adsorbate-free Cu(110), surface Cu atom (bonded to 11 Cu, and to Si of the adsorbate; 1.2 Å below the adsorbate-free surface's top heavy atom) beside the adsorbed product of the step SiH2Cl2 → SiH2Cl* + Cl*, coverage 0.93 × 10¹⁴ cm⁻² | r2SCAN on r2SCAN+rVV10 geometries (remark: the product may have lower forms) | initial-state Bader charge of Cu (no core hole) -0.01 e | Bader charge of Cu with the core hole (hole charge included) 0.53 e
zinc-blende GaAs in F-43m, Cu on Ga's site next to Se on As's site, charge -1, atom: Cu with 3 As at 2.35 Å and 1 Se at 2.46 Å, part of the defect | r2SCAN | ground-state partial charge on copper from Bader analysis 0.23 e